Simulation summary

[MACE-MPA-0 (machine-learned potential)] N3 Ti2 Zr1 [#15]: bulk elastic modulus = 243 GPa